Compound	Symmetry	Case	Method	Remark	Result
Br3 F1 Pd1	C2/m	-	DFT (r2SCAN)	-	Pd 4d orbital occupancy per atom 8.5; occupied Pd 4d band centre relative to EF -3.15 eV; Br 4p orbital occupancy per atom 5.0; occupied Br 4p band centre relative to EF -2.90 eV; F 2p orbital occupancy per atom 5.6; occupied F 2p band centre relative to EF -3.32 eV
Ba1 Mg4 Zn1	Pmma	-	DFT (r2SCAN)	-	mean net atomic charge of Ba from Bader analysis 1.04 e; mean net atomic charge of Mg from Bader analysis 0.62 e; mean net atomic charge of Zn from Bader analysis -3.53 e
CaY4S7	Cm	-	DFT (r2SCAN)	-	density-of-states mass of conduction electrons 0.76 mₑ; effective density of states at the conduction band edge at room temperature 1.7e+19 cm⁻³; energy difference between the first and second conduction bands 0.42 eV; effective mass (holes) 0.80 mₑ; hole DOS effective mass 1.1 mₑ; Nv at room temperature 3e+19 cm⁻³
Ir3 Ni1	C2/m	-	DFT (r2SCAN)	-	N(EF) 0.92 per eV per atom
Cl6 In1 K1 Zr1	P-31c	-	r²SCAN+rVV10	-	average volume of potassium atoms by Bader partitioning 21.8 Å3; average volume of indium atoms by Bader partitioning 31.9 Å3; average volume of zirconium atoms by Bader partitioning 11.7 Å3; average volume of chlorine atoms by Bader partitioning 34.3 Å3
Ba2 Sb3	Immm	-	r²SCAN+rVV10	-	N(EF) 0.41 per eV per atom
Cl6 Cr1 K1 Sr1	P-31c	-	r²SCAN+U+rVV10	-	E_VBM − E_VBM(opposite spin) 0.19 eV; conduction band edge splitting ΔEc between spin channels 1.31 eV
Ga1 P4 Sr4	P4₂/nmc	-	r²SCAN+rVV10	-	mean net atomic charge of Sr from Bader analysis 1.43 e; mean net atomic charge of Ga from Bader analysis 0.61 e; mean net atomic charge of P from Bader analysis -1.58 e
Gd1 I2 La1 P1	P3m1	-	r²SCAN+rVV10	-	volume 33.2 Å³/atom
In2 Rh3 Sn1 Y3	Amm2	119Sn Mössbauer parameters	DFT (r2SCAN)	-	isomeric shift of Sn referred to CaSnO₃ or SnO₂ 1.69 mm/s; quadrupolar splitting for Sn 0.18 mm/s; main component Vzz of the EFG tensor at Sn -2.00 ×10²¹ V/m²; EFG asymmetry parameter η at the Sn site 0.67
Al5 Cu6 Sc2	Pm-3	-	DFT (r2SCAN)	-	volume 14.3 Å³/atom
SrCuZnAl	R3m	-	DFT (r2SCAN)	-	G-modulus 30.8 GPa; Young's modulus 77.8 GPa; Poisson's ratio (μ) 0.26; calculated density 4.58 g cm⁻³; K 52.1 GPa; universal anisotropy index A^U 2.4
Ac1 Rb2 S4 Y1	P2/m	-	r²SCAN+rVV10	-	ΔE(VB1–VB2) 0.00 eV
Fe1 Mn4 N2 Zn1	P-6m2	-	DFT (r2SCAN)	-	logarithmic derivative of the magnetic moment with respect to volume 1.07; K 106 GPa
La6 Si2 Zn1	Immm	-	DFT (r2SCAN)	-	bare plasma frequency ωpl 1.52 eV; root mean square (RMS) electron velocity on the Fermi surface 1.94 ×10⁵ m/s; electrical resistivity times electron MFP 45.1 ×10⁻¹⁶ Ω m²; lowest free-carrier plasma energy 1.13 eV; plasma frequency along the direction where it is highest 1.95 eV; product of resistivity and electron mean free path along the most favourable axis 29.7 ×10⁻¹⁶ Ω m²
In4 Pd2 Sc1	P4/mmm	-	DFT (r2SCAN)	-	N(EF) 0.37 per eV per atom
NpOI	P4/nmm	-	r²SCAN+rVV10	-	max. atomic-sphere spin moment ms 3.34 Bohr magnetons
Au1 Ce3 S6	Cmc2₁	-	DFT (r2SCAN)	-	volume 23.9 Å³/atom
Ga6 In1 Zn6	Immm	-	DFT (r2SCAN)	-	resistivity × MFP, worst axis 11.5 ×10⁻¹⁶ Ω m²
Hf1 Sc3 Zr4	Pmm2	-	DFT (r2SCAN)	-	resistivity × MFP, worst axis 25.8 ×10⁻¹⁶ Ω m²
Ag1 F5 Fe1	C2/c	-	r²SCAN+U	-	E_hull 73 meV per atom; calculated density 4.26 g cm⁻³
Ag3 Ga7 Zn1	C2/m	-	DFT (r2SCAN)	-	colour parameter L* 91; a* coordinate in CIELAB color space 0.00; colour coordinate b* 1; chroma C* 1
NdSm3Cu2O8	P4mm	-	r²SCAN shifted to the HSE06 gap	4f levels left out	computed absorption onset energy minus bandgap 0.86 eV; direct absorption onset at α = 10 μm⁻¹ 3.24 eV; absorption coefficient at 589 nm from direct transitions 0.00 per μm; ideal solar cell efficiency for a 0.5 μm thick absorber with direct absorption only 2.1 %
Mg8ZnAl2	Immm	-	DFT (r2SCAN)	-	Re εr at 633 nm wavelength -34; imaginary part of the dielectric function at 633 nm 31